First-principles data

| Crystal | Symmetry | Case | Functional | Barrier for electrons from CdS by HSE06 [eV] | Barrier for holes from CdS by HSE06 [eV] | Limiting barrier from CdS by HSE06 [eV] |
|---|---|---|---|---|---|---|
| (101) chalcopyrite silver indium sulfide surface | I-42d, #122 | against: CdS | band alignment (HSE06, as a correction to r2SCAN+rVV10) | -0.25 | -0.43 | -0.43 |